Crystal  Symmetry  Functional  Heat of formation [eV atom⁻¹]  expt.
CaNi$_{4}$In  F$\bar{4}$3m, No. 216  r2SCAN meta-GGA  -0.2  -
Pd$_{3}$GeSi$_{2}$  P2$_{1}$/c, No. 14  r2SCAN meta-GGA  -0.5  -
YRhMoO$_{6}$  Pna2$_{1}$, No. 33  r2SCAN meta-GGA  -2.3  -
Al$_{2}$SiSe  Pna2$_{1}$, No. 33  HSE06 hybrid DFT  -0.4  -
BaLaZn$_{2}$Si$_{2}$  P$\bar{3}$m1, No. 164  r2SCAN meta-GGA  -0.6  -
V2O3  Ia-3  r2SCAN meta-GGA  -2.6  V2O3 (hexagonal, R-3c): formation enthalpy = -1218.8 kJ/mol (298 K)
Ti$_{2}$Bi$_{2}$N  P$\bar{3}$m1, No. 164  r2SCAN meta-GGA  -0.8  -
Al$_{4}$SbAs$_{3}$  P$\bar{4}$3m, No. 215  r2SCAN+rVV10  -0.5  -
BaCuGa  C2/m, No. 12  r2SCAN meta-GGA  -0.3  -
WCrSi  I4/mmm  DFT (PBEsol)  -0.1  -
NiPd4Pt3  I4/mmm  r2SCAN meta-GGA  0.0  -
CsC$_{8}$  P6/mmm, No. 191  r2SCAN meta-GGA  -0.1  CsC8 (phase not stated): formation enthalpy = -83.2 kJ/mol
CuHfNSe  R$\bar{3}$m, No. 166  HSE06 hybrid DFT  -1.1  -
KPb5ScO12  Pnma  r2SCAN+rVV10  -1.4  -
In$_{2}$Ti$_{6}$N$_{7}$  R$\bar{3}$m, No. 166  r2SCAN meta-GGA  -1.5  -
CdTe  Pnnm, No. 58  r2SCAN+rVV10  -0.5  CdTe (β, F-43m): formation enthalpy = -100 kJ/mol
Mg$_{2}$BeB$_{5}$  R$\bar{3}$m, No. 166  r2SCAN meta-GGA  -0.1  -
GeSi15C16  Pm  HSE06+D3  -0.3  -
Tm$_{6}$ZnSb$_{2}$  P$\bar{6}$2m, No. 189  r2SCAN meta-GGA  -0.7  -
La$_{2}$Ce$_{3}$N$_{6}$  C2/m, No. 12  r2SCAN meta-GGA  -1.5  -
NiAg$_{27}$In$_{4}$  Pm$\bar{3}$m, No. 221  r2SCAN meta-GGA  0.0  -
Mn7(As3O6)2(OH)8  R-3  r2SCAN+U+rVV10  -1.5  -
Rb$_{2}$MgZn$_{2}$Si$_{2}$H$_{10}$  P$\bar{1}$, No. 2  r2SCAN meta-GGA  -0.1  -
NdPt$_{3}$Be$_{2}$  P6/mmm, No. 191  r2SCAN meta-GGA  -1.0  -